DFT results

YFe4Sn6 [I-42m] was studied in DFT-HSE06 (remark: doubtful: it includes the strain energy of another functional's geometry), where its formation enthalpy equals -0.04 eV/atom. CaZnGe [P-6m2] was studied in DFT-PBEsol, where its electronic DOS in a window of about ±0.2 eV centered on the Fermi energy equals 0.271 states/eV per atom, its isotropic shear modulus μ (Hill approximation) equals 40.21 GPa, its Hill-averaged Young's modulus equals 97.18 GPa, its C11 equals 151.5 GPa, its C12 equals 35.91 GPa and its C13 equals 26.89 GPa. Within DFT (LDA), the (110) face of RhCu8 [I4/mmm] (16.1 Å thick film) (remark: doubtful: it includes the strain energy of another functional's geometry) is found to have a surface energy of 2.17 J/m^2. A neutral Pt vacancy (next to 6 Fe and 6 Ni) in Fe4Pt3Ni5 [Amm2] (24-atom cell, from the pure elements) was studied in DFT-PBEsol (remark: doubtful: it relaxed to a cell whose proportions differ from the given one's by over 8%), where its formation energy E_f equals 2.81 eV. A neutral vacancy on the Pt sublattice (site 1 of 2) in MoPt3 [I4/mmm] (36 atoms per supercell) was studied in DFT-r2SCAN, where its mean radial displacement of the defect's first coordination shell (positive outward) equals -0.053 angstrom and its maximum host-atom displacement equals 0.075 angstrom. Within rVV10, a vanadium dopant on a W site (next to 6 S) in NbW3S6Se2 [Imm2] (1/6 substitution) is found to have a substitution energy E_sub of -0.16 eV. A F dopant on an O site (site 4 of 6) in VO3 [C2/m] (1/24 substitution) was studied in rVV10, where its calculated largest eigenvalue gap in the neighborhood of the Fermi level equals 1.686 eV and its calculated HOMO-LUMO energy gap ΔEHL equals 0.000 eV. The (100) surface of CdHg3ZnTe5 [Imm2] (6.8 Å film) was studied in HLE16, where its valence band maximum below the vacuum level equals 6.39 eV. A Zr dopant on a Hf site in Hf2TaNbGe2 [Immm] (1/10 substitution) was studied in DFT (LDA) (remark: doubtful: it includes the strain energy of another functional's geometry), where its substitution energy E_sub equals -0.25 eV. Within vdW-DF, V3GaO8 [Cm] (remark: doubtful: it includes the strain energy of another functional's geometry) is found to have a formation enthalpy of -2.47 eV/atom. Within DFT-r2SCAN, Fe6InGe [P4/mmm] is found to have a lattice parameter along the a axis of 3.768 angstrom, a unit cell dimension c of 7.337 angstrom, a crystal density of 8.327 g cm⁻³, a mean nearest-neighbour (NN) spacing of 2.588 angstrom and a mean bond length at the In site for 12-fold coordination of 2.687 angstrom. Within MACE-MPA-0 (machine-learned potential), TaVN [Cm] is found to have a volume of 12.2 Å³ per atom. The (10-11) surface of Ta3C2 [R-3c] (9.0 Å film) was studied in DFT (LDA), where its work function equals 4.00 eV. Within WC, Be2SeTe [I-42d] is found to have a directional harmonic mean hole mass ⟨1/mh*⟩⁻¹ of 0.399 m_e. Within DFT-HSE06, neutral Li in an interstitial position in Si7C4Ge3 [P1] (28-atom supercell, referenced to the pure elements) (remark: doubtful: it includes the strain energy of another functional's geometry) is found to have a formation energy E_f of 1.01 eV. The (101) surface of EuZnSbF [P4/nmm] (7.7 Å film) was studied in DFT-PBEsol, where its CBM depth below vacuum equals 3.39 eV.